CsRbH2Po2 (Amm2) by DFT-r2SCAN → density of states within about 0.4 eV of the Fermi level 0.458 states/eV per atom, energy of mixing from RbHPo and CsHPo in the Amm2 structure 4.828 meV/atom
In₂Sc₃P₂N₃ (C2/m) by DFT-HSE06 (remark: doubtful: it includes the strain energy of another functional's geometry) → energy of mixing from In2Sc3N5 and In2Sc3P5 in the C2/m structure 235.4 meV/atom
Pt₂CuAl₆ (P3̄m1) by rVV10 → formation energy -0.63 eV per atom
ZnInGaTe₄ (I4̄) by DFT-PBEsol → density 5.808 g/cm³, mean distance to the nearest neighbour 2.667 Å, lattice constant a 5.980 Å, lattice constant c 12.16 Å, mean distance from In to its 4 nearest neighbours 2.805 Å, mean distance from Ga to its 4 nearest neighbours 2.641 Å
BaAuInGe₂ (I4mm) by DFT-r2SCAN → formation energy -0.49 eV per atom
Sc2O (P-3m1) by DFT-r2SCAN → resistivity times mean free path, ρλ (in the basal plane) 11.57 10⁻¹⁶ Ω m², resistivity times mean free path, ρλ (along c) 12.45 10⁻¹⁶ Ω m²
Ca₃N₂ (P3̄m1) by DFT-HSE06 → computed smallest direct gap 2.928 eV [measured: Ca3N2 (α, anti-bixbyite, Ia-3): band gap = 1.55 eV]
MgGe2O5 (Cmcm) by DFT-HSE06 → computed smallest direct gap 4.497 eV
Sb2ScAlO6 (R3m), +0.75% shear strain between [1-100] and [0001] by DFT-PBEsol → static dielectric constant 15.3
InAl5P4Sb2 (P3m1) by DFT-PBEsol → lowest optical phonon at the zone centre (negative if imaginary) 27.72 cm⁻¹
TaTi₃CN₃ (P6̄m2) by DFT-PBEsol → bulk modulus 246 GPa
BaMgAg (P6̄m2) by DFT-PBEsol → elastic Debye temperature 137.4 K
TiGa (Pnma) by DFT-r2SCAN → density 6.235 g/cm³, mean distance to the nearest neighbour 2.645 Å, lattice constant a 5.241 Å, lattice constant b 4.476 Å, lattice constant c 5.340 Å, shortest distance from Ga to another atom 2.645 Å
In₂PbCl₂Br₂ (C2/m) by rVV10 → mean electron effective mass 0.50 electron masses
BaAlGaB₂O₇ (R3) by SevenNet-0+D3(BJ) (machine-learned potential) → formation energy -2.65 eV per atom
Sr₂CaSnTeSe₃ (Pm) by DFT-PBEsol → formation energy -1.54 eV per atom